Simulation summary

TiCrRu₄Ir₂ (space group Cmmm) was studied in PBEsol+SOC (remark: doubtful: it includes the strain energy of another functional's geometry), where its energy of mixing from TiCrIr6 and TiCrRu6 in the P4/mmm structure equals -37.61 meV/atom.